First-principles data

crystal; space group; system; functional; result
Zr4NbC4; -; (001) film, about 9 Å thick (on the ordered crystal's own axes), with Ge for the outermost C; HSEsol; calculated band gap 0.0 eV
Ta4Rh5; I4/mmm; (100) surface, 12.6 Å film; HSE06; work function 4.3 eV